Simulation summary

## rhombohedral ZrHf3S8 (R-3m, rhombohedral)
HSE06+D3 results
theoretical bandgap: 1.80 eV

## tetragonal GaAlCo2Ta8 (P422, tetragonal), biaxially strained by -3% in the (001) plane, cell otherwise fixed
HSE06 results
theoretical bandgap: 0.00 eV

## orthorhombic ZrLi2Rb2Se4 (C222, orthorhombic)
CAM-B3LYP results
theoretical bandgap: 6.08 eV

## ScNbCoZn (P4mm)
PBEsol results
theoretical bandgap: 0.00 eV

## orthorhombic VInO4 (Cmcm, orthorhombic), ε_biax = +2% in the (001) plane
r²SCAN results
theoretical bandgap: 3.55 eV

## Mo3S4 (R-3), +4.5% shear strain between [11-20] and [0001]
HSE06 results
theoretical bandgap: 0.00 eV
measured: unstrained Mo3S4 (Mo6PbS8 type, R-3): band gap = 0 eV (a metal, no gap)

## monoclinic NiCo2Fe9Mn3 (Cm, monoclinic)
HSE06 results
theoretical bandgap: 0.00 eV

## trigonal SrAt2 (P-3m1, trigonal)
rev-vdW-DF2 results
theoretical bandgap: 2.75 eV

## hexagonal Co2BaH6 (P6/mmm, hexagonal)
PBEsol results
theoretical bandgap: 0.00 eV

## tetragonal Al2CaSb (P4/mmm, tetragonal), at the lattice parameters of CaIn2Sb
r²SCAN+SOC results
theoretical bandgap: 0.00 eV

## tetragonal Ni3Rh3IrMo (P-4m2, tetragonal)
PBEsol results
theoretical bandgap: 0.00 eV

## orthorhombic Pb3Sn3C4Ge2 (Pmm2, orthorhombic), -3% strain along the [100] axis, no transverse cell relaxation
PBEsol results
theoretical bandgap: 0.00 eV

## monoclinic Nb2Zr2Ge3 (C2/m, monoclinic)
PBEsol results
theoretical bandgap: 0.00 eV

## tetragonal ZnPd2Pt5 (I4/mmm, tetragonal)
SOGGA11 results
theoretical bandgap: 0.00 eV

## trigonal HfZr2S2Se4 (P3m1, trigonal), biaxially strained by +1.5% in the (0001) plane, cell otherwise fixed
LDA (VWN) results
theoretical bandgap: 0.42 eV

## trigonal AlInPAs (P3m1, trigonal), +3% strain along the [1-100] axis, no transverse cell relaxation
M11 results
theoretical bandgap: 5.52 eV

## ZrRhAs (P4/nmm)
HISS results
theoretical bandgap: 0.00 eV

## monoclinic AlRbS2 (C2/c, monoclinic)
r²SCAN0 results
theoretical bandgap: 5.37 eV

## Hf2Ni4ZnAl (P-3m1)
M06-SX results
theoretical bandgap: 0.00 eV

## trigonal ReMoTiS6 (P3m1, trigonal), 2 GPa
r²SCAN results
theoretical bandgap: 0.00 eV

## monoclinic CuMn5Pt6 (C2/m, monoclinic)
HSEsol results
remark: not the ground state
theoretical bandgap: 0.00 eV

## monoclinic HgCs2Po2 (C2/m, monoclinic)
mTASK results
theoretical bandgap: 2.11 eV

## rhombohedral CrMg3O6 (R3, rhombohedral)
B1WC results
theoretical bandgap: 2.11 eV

## rhombohedral Pt2TiS6 (R-3, rhombohedral), 6 GPa
HSE06+D3 results
theoretical bandgap: 0.82 eV